Simulation summary

SiO2 (#1), +2% uniaxial strain along [100]; HSE06+BSE; lowest direct exciton binding energy 1.647 eV; index of refraction n at a wavelength of 589 nm accounting for electron-hole attraction 1.493; vs lab value: unstrained SiO2 (amorphous, fused silica): refractive index = 1.45 (visible); unstrained SiO2 (α-quartz, P3121): exciton binding energy = 0.6 eV (single crystal, approximate, absorption edge minus first exciton peak)
S (#154), +4.5% biaxial strain in the (11-20) plane; G0W0+BSE; lowest direct exciton binding energy 0.860 eV; index of refraction n at a wavelength of 589 nm accounting for electron-hole attraction 2.414; vs lab value: unstrained S (Fddd): refractive index = 2.038 (native sulphur)